DFT results

Crystal & Space group & System & Functional & Remark & Result \\
\hline
Ga4As3P & P-43m & P vacancy & r2SCAN with HSE06 band edges & further charges may be stable & transition level ε(+/3+) measured from the VBM 0.08 eV; transition level ε(+/3+) measured down from the CBM 1.59 eV; transition level ε(-/+) measured from the VBM 0.73 eV; transition level ε(-/+) measured down from the CBM 0.94 eV; transition level ε(3-/-) measured from the VBM 1.45 eV; transition level ε(3-/-) measured down from the CBM 0.22 eV \\
rhombohedral MgPt$_3$O$_8$ & R$\bar{3}$m, No. 166 & - & r2SCAN+rVV10 & - & E$_{exf}$ 26.5 meV/Å²; energy of exfoliation 73 meV per atom; exfoliation energy from a more stable stacking 27.5 meV/Å²; work function of the layer 7.61 eV; monolayer thickness excluding van der Waals radii 1.97 Å \\
Co3S4 & Fd-3m & (111) surface, ending in half a plane of Co over S & r²SCAN & - & electron work function 5.62 eV \\
rhombohedral ZnInGaO$_4$ (indium gallium zinc oxide) & R3m, No. 160 & Ta interstitial & r2SCAN with HSE06 band edges & further charges may be stable & no. of unpaired e⁻ (charge +5) 0.00; no. of unpaired e⁻ (charge +4) 1; no. of unpaired e⁻ (charge +3) 0.00 \\
tetragonal Sr$_2$CoIrSi$_2$ & P$\bar{4}$m2, No. 115 & - & r2SCAN+rVV10 & - & atomic volume 23.4 Å³/atom \\
hexagonal lanthanum oxide & - & interstitial Li (Li$_\text{i}$) diffusion, q = +1 & HSE & The lowest form's or the saddle's largest moves, in the smaller cell and then in HSE06, add up to over 0.8 Å, so HSE06's value is less sure & migration energy for two-dimensional diffusion in the (0 0 1) plane 0.18 eV \\
3R-molybdenum sulfide selenide & R3m, No. 160 & S-on-Mo antisite & r2SCAN+rVV10 with HSE06 band edges & - & transition level ε(-/0) measured from the VBM 0.63 eV; transition level ε(-/0) measured down from the CBM 0.74 eV; transition level ε(2-/-) measured from the VBM 1.13 eV; transition level ε(2-/-) measured down from the CBM 0.23 eV \\
tetragonal tin monoxide & - & F at the O position paired with N at the O position & HSE & - & binding energy (isolated defects minus complex) for E$_F$ at the VBM 0.28 eV; binding energy (isolated defects minus complex) for E$_F$ at midgap 0.28 eV; binding energy (isolated defects minus complex) for E$_F$ at the CBM 0.28 eV; binding energy (isolated defects minus complex) for neutral defects 0.89 eV \\
MgTe0.622Se0.378 & F-43m & random alloy & r2SCAN+rVV10 & - & ΔE$_{mix}$ 14.4 meV per atom; regular-solution interaction parameter 0.122 eV per shared site; crystal density 3.65 g/cc; excess volume over the linear Vegard interpolation between end members -0.3 % \\
zinc-blende ZnTe & - & interstitial Fe (Fe$_\text{i}$) diffusion, q = 0, unpaired electrons: 2 & RPA+ on HSE06's orbitals & The search reached its limit of time before it had tried every likely hop, so a lower path is likelier than usual; By HSE06's final energies the form with 4 unpaired electrons is 0.06 eV lower, but its own barrier failed a test; this method missed its lab check & E$_{mig}$ for diffusion in three dimensions 0.51 eV \\
cubic Ru$_2$NbAl & Fm$\bar{3}$m, No. 225 & neutral Ru vacancy, Ru-rich limit & r²SCAN & - & formation enthalpy 2.73 eV \\
orthorhombic silver sulfate & Fddd, No. 70 & neutral S vacancy, S-rich limit & r²SCAN & - & formation enthalpy 8.87 eV \\
kusachiite (copper bismuth oxide) & - & V$_\text{Cu}$ migration, ion charge: 2, path: the easiest & HSE06 on a learned potential's paths & - & diffusion barrier 1.67 eV \\
V3AsTe3 & P63/m & (21-31) surface, ending in V over Te, from the bulk band edges & HSE & - & CBM depth below vacuum 4.87 eV \\
NbS2F2 & P-1 & (2-12) surface, ending in 2 F (out of SF2) over S (out of Nb2S2), SF2, Nb2S (out of Nb2S2), S (out of SF2) and SF2, from the bulk band edges & HSE & - & E$_{vac}$ − E$_{VBM}$ 6.53 eV \\
tetragonal ordered In$_{0.5}$Al$_{0.5}$P & P$\bar{4}$m2, No. 115 & P-on-In antisite & r2SCAN with HSE06 band edges & - & zero-phonon line for hole capture in charge state 0 1.30 eV; reorganization energy for hole capture by the q = 0 defect 0.20 eV; mean phonon energy of the q → q + 1 hole-capture transition with q = 0 36 meV; Huang–Rhys factor (lower bound) for hole capture in the 0 charge state 5.5; classical barrier height E$_b$ for nonradiative h⁺ capture at q = 0 1.51 eV; PL peak position for radiative hole capture by the 0 charge state 1.10 eV \\
ilmenite zinc metastannate & - & (10$\bar{1}$4) surface, top layer O, then 2 O, from the bulk band edges & r²SCAN & - & CBM depth below vacuum 5.58 eV \\
B-tantalum pentoxide & - & interstitial O & r2SCAN with HSE06 band edges & - & transition level ε(0/2+) measured from the VBM 1.31 eV; transition level ε(0/2+) measured down from the CBM 3.38 eV; transition level ε(2-/0) measured from the VBM 2.60 eV; transition level ε(2-/0) measured down from the CBM 2.10 eV \\
tetragonal La$_2$Pd$_2$O$_5$ & P4$_2$/m, No. 84 & interstitial O & r2SCAN with HSE06 band edges & further charges may be stable & no. of unpaired e⁻ (charge 0) 0.00; no. of unpaired e⁻ (charge -1) 1; no. of unpaired e⁻ (charge -2) 0.00 \\
α-quartz silica & P3$_2$21, No. 154 & N at the O position paired with a Cu interstitial & HSE & shallow levels aren't counted & max. stable charge state 2 e \\
orthorhombic NdBr$_3$ (neodymium bromide) & Cmcm, No. 63 & - & HSE & 4f levels left out & theoretical band gap of the monolayer 4.06 eV \\
Ba2Nb6O15(TeO3)2 & C2/m & (20-1) surface, ending in half a plane of O over O, from the bulk band edges & HSE & - & CBM depth below vacuum 4.79 eV \\
tetragonal BaNi$_2$As$_2$ & - & - & r²SCAN & - & E$_{form}$ -0.75 eV per atom \\
tetragonal ZnBr$_2$ (zinc bromide) & I4$_1$/acd, No. 142 & Mn at the Zn position & r2SCAN+rVV10 with HSE06 band edges & further charges may be stable & no. of unpaired e⁻ (charge +1) 4; no. of unpaired e⁻ (charge 0) 5; no. of unpaired e⁻ (charge -2) 5 \\